isolated Ag adatom on Cu(100) under 1.5% biaxial tensile strain by r2SCAN+rVV10 => d_TS(ad–Cu), shortest, lowest-barrier hop 2.46 angstrom, adatom z coordinate at the saddle point of the easiest hop, with the clean surface's topmost atom at z = 0 2.01 angstrom, q_Bader(TS), lowest-barrier hop -0.02 e, magnitude of the adatom's Hirshfeld magnetic moment (spin only) at the easiest hop's transition state 0.00 μB